Simulation summary

Y–O hydrolysis (cluster: YCl2(H2O)-OY(OH)2(H2O), model for: Y2O3, reagent and solvent: water), model with 3 extra explicit waters, bond hydrolysis in pure water by ωB97M-V/SMD//B3LYP-D4 (remark: this method missed its lab check; includes the metal's uptake of water; the metal may hold too few waters; forms with a further bridge, which can be much lower, were left out) => ΔG of the reactant complex vs. separated reactants (25 °C) -89.1 kJ mol⁻¹, Gibbs free energy of activation for Y–O bond cleavage at 25 °C relative to the separated reactants -53.2 kJ mol⁻¹, Gibbs free energy change from the separated reactants to the product complex at 25 °C -71.8 kJ mol⁻¹
the reaction SiHF3* → SiHF2* + F* on Ru(0001) by harmonic transition-state theory on optB88-vdW//rev-vdW-DF2 (remark: the same calculation in rev-vdW-DF2 missed its lab check on barriers; the path may rise further; it probably has a faster way to split; only an estimate, as no saddle converged) => log10(k_f/s⁻¹) at 200 °C 3.8, log10(k_f/s⁻¹) at 300 °C 5.2, log10(k_f/s⁻¹) at 400 °C 6.2, log10 of the reverse rate constant in s⁻¹ at 300 °C, per site at unit coverages 1.2, common logarithm of the reaction probability per molecule striking the surface from the gas at 300 °C -7.6
adsorbed layer of NO on Si-terminated Mo5Si3(110), surface cell area 1.01 nm² by RPBE//rev-vdW-DF2 (remark: not checked against measurements; at best metastable in rev-vdW-DF2; lies above a mixture of thinner and denser layers in rev-vdW-DF2) => average adsorption energy per adsorbate at a coverage of 8.0 nm⁻² (negative if bound) -1.30 eV
aqueous reaction H3PO4 + Zn(OH)(OIn(OH)2(H2O))(H2O)2 → P(O)(OH)2(OIn(OH)2(H2O)) + Zn(OH)2(H2O)2, 1 molar in pure water, molecules treated as undissociated, explicit solvent omitted by ωB97M-V/C-PCM//B3LYP-D4 (remark: checked against only a few measurements) => free-energy change ΔG from reactants to products at 25 °C 41.9 kJ mol⁻¹
an extra Ir atom in hydrogenated amorphous silicon nitride (SiN:H) with 20% H, charge +2, Fermi level at mid-gap, mean over cells' lowest sites by DD-PBE0 on r2SCAN geometries (remark: not checked against measurements; the glass is a bond-switching model; charge or spin leaves the guest in some cells; the glass settled further in some cells; this method may prefer other sites) => solution energy relative to a free Ir atom -2.52 eV
bare Rh(111), C atom (bonded to 3 H and Si; C-Si 1.87 Å; one of 3 alike) of intact adsorbed SiMe4, coverage 1.01 per nm² by RPBE ΔSCF on r2SCAN+rVV10 geometries (remark: its lab check passed, but had no case like this; the hole is probably overscreened in this small cell; a charge-transfer final state, so the main line may lie higher) => C 1s XPS peak position on a Fermi-referenced binding-energy scale calibrated with one measured line 284.50 eV
non-crystalline Ga-Zn oxide of metal composition Ga:Zn = 1:1, Ga atom (bonded to 4 O; 3.80 Å from the defect) at interstitial H (charge +1; as a hydroxyl; nearest metals Ga at 2.4 Å, Ga at 2.4 Å, Ga at 2.9 Å, Ga at 3.1 Å and Ga at 3.7 Å) by r²SCAN (remark: not checked against measurements; a learned potential made the glass; without the cell's charged background, about 0.2 eV higher per unit of positive charge; with the core hole its sign may differ) => initial-state contribution to the Ga 1s binding energy shift from the average over Ga atoms in the defect-free film 0.45 eV, initial-state gallium 1s core-electron binding energy minus that of the same atom without the defect 0.06 eV
monoclinic hafnium dioxide, oxygen-site vacancy next to substitutional indium on the hafnium site, charge 0, spin 1/2, on the O site with 3 Hf at a mean 2.08 Å, about C1 symmetry, nucleus: O with 2 Hf at 1.99 to 2.03 Å and 1 In at 2.21 Å, 2.21 Å from the atom with the most spin by HSE (remark: this charge is never the stable one) => principal component of A(¹⁷O) with the smallest absolute value -26.4 MHz, ¹⁷O principal hyperfine coupling constant (middle by magnitude) -26.5 MHz, ¹⁷O A-tensor eigenvalue of largest magnitude -63.3 MHz, core-polarization contribution to the ¹⁷O isotropic hyperfine coupling constant 9.97 MHz